Simulation summary

DFT-PBEsol gives Rb2TeO3 [P321, No. 150] (in the Cs2TeO3 lattice) a frequency of the lowest Γ-point optical mode (negative values denote imaginary frequencies) of 16.19 cm^-1, a relative permittivity ε_r (electronic contribution, averaged over directions) of 2.657, a static refractive index n(0) averaged over directions of 1.630 and a Δn (n_e − n_o) of -0.041.
DFT-PBEsol predicts that Ag4Zn2Si2Se3S5 [P1, No. 1] (ε_[100] = +1.5%, uniaxial) has a frequency of the lowest Γ-point optical mode (negative values denote imaginary frequencies) of 32.50 cm^-1, a relative permittivity ε_r (electronic contribution, averaged over directions) of 7.350 and a static refractive index n(0) averaged over directions of 2.711.
DFT-r2SCAN gives Ga2PBi [I-42d, No. 122] a frequency of the lowest Γ-point optical mode (negative values denote imaginary frequencies) of 54.27 cm^-1.
MACE-MPA-0 (machine-learned potential) predicts that Ir5Al4Ge [P4/mmm, No. 123] has a frequency of the lowest Γ-point optical mode (negative values denote imaginary frequencies) of 20.42 cm^-1.